DFT results

| compound | symmetry | functional | remark | energy of mixing from Rb2MgZn2Se4 and K2MgZn2Se4 in the C2/m structure [meV/atom] |
|---|---|---|---|---|
| monoclinic KRbMgZn2Se4 | Cm | r²SCAN+D4 | doubtful: it includes the strain energy of another functional's geometry | 1.927 |